formula; case; theory; remark; Hf 4f binding energy shift with respect to the pristine bulk [eV]; initial-state Hf 4f binding-energy shift with respect to the pristine crystal [eV]; final-state term of the Hf 4f CLS (referenced to the defect-free bulk) [eV]
monoclinic hafnium oxide; Sn–O defect pair (Sn_Hf–O_i), charge -2, atom: Hf with 8 O at 2.05 to 2.37 Å, 2.1 Å from the defect; r²SCAN ΔSCF; "such values missed their lab check, which had only other elements; the frozen core may make Hf's shifts 10 to 20% too large"; -0.64; -0.57; -0.07